DFT results

We ran DFT (PBE) on a neutral N vacancy (site 1 of 8) in SnGe3Si2N8 in Pm (28-atom cell) and found that its theoretical largest spacing between adjacent energy levels near the Fermi level is 0.743 eV and its theoretical gap between the highest occupied and lowest unoccupied levels is 0.000 eV.

When a neutral In-on-Al antisite (site 1 of 3) in In2Al3Sb5 in Cm (30-atom cell) is calculated with DFT (PBEsol), the theoretical largest spacing between adjacent energy levels near the Fermi level is 0.290 eV and the theoretical gap between the highest occupied and lowest unoccupied levels is 0.290 eV.

We ran hybrid DFT (HSE06) on the N_O defect (site 3 of 5) in MgZn7O8 in Amm2, no. 38 (dopant: N, 4.17%) and found that its theoretical largest spacing between adjacent energy levels near the Fermi level is 1.201 eV, its theoretical gap between the highest occupied and lowest unoccupied levels is 1.069 eV, its net spin magnetisation per cell is 1 μB and its maximum site-projected spin moment is 0.455 μB.

When In2Ga2AlN5 in Imm2 is calculated with DFT (PBEsol), the theoretical largest spacing between adjacent energy levels near the Fermi level is 0.870 eV and the theoretical gap between the highest occupied and lowest unoccupied levels is 0.870 eV.

When In3Al2GaN6 in P31m, no. 157 is calculated with HSE06@PBE, the theoretical largest spacing between adjacent energy levels near the Fermi level is 1.864 eV and the theoretical gap between the highest occupied and lowest unoccupied levels is 1.864 eV.

We ran PBEsol+D3 on InGa3Se4 in P3m1, no. 156 and found that its theoretical largest spacing between adjacent energy levels near the Fermi level is 0.524 eV and its theoretical gap between the highest occupied and lowest unoccupied levels is 0.524 eV.

When the V_O[0] defect (site 2 of 6) in Hf3ZrO8 in Amm2, no. 38 (supercell size: 24 atoms) is calculated with HSEsol, the theoretical largest spacing between adjacent energy levels near the Fermi level is 3.312 eV and the theoretical gap between the highest occupied and lowest unoccupied levels is 2.046 eV.

We ran HSE06@PBE on the V_O[0] defect (site 2 of 2) in In2GaAlO6 in R3, no. 146 (supercell size: 40 atoms) and found that its theoretical largest spacing between adjacent energy levels near the Fermi level is 2.294 eV and its theoretical gap between the highest occupied and lowest unoccupied levels is 2.294 eV.